## clean α-Al₂O₃(0001) surface, N atom (in C2H6N; bonded to 2 C, and to Al of the surface) of reacted Ta(NMe2)5 (split into C8H24N4Ta (on Al and O) and C2H6N (on Al)), coverage 0.73 per nm²
r2SCAN ΔSCF on r2SCAN+rVV10 geometries results
remark: not checked against measurements; other products may be lower
core-level N 1s binding-energy shift relative to N bonded to 2 C and Ta in gaseous Ta(NMe2)5, a mean over 5 such atoms: -0.88 eV
initial-state component of the N 1s core-level shift (CLS) with respect to N bonded to 2 C and Ta in the free Ta(NMe2)5 molecule, averaged over the 5 such atoms: -0.71 eV
final-state effect in the N 1s core-level binding energy shift with respect to N coordinated to 2 C and Ta in gas-phase PDMAT, averaged over 5 such atoms: -0.17 eV